Calculated properties

compound; space group; functional; average Mg Bader charge [e]; average Zr Bader charge [e]; average Ni Bader charge [e]
MgZr2Ni2; P4/mbm; DFT (r2SCAN); 1.42; 1.23; -1.94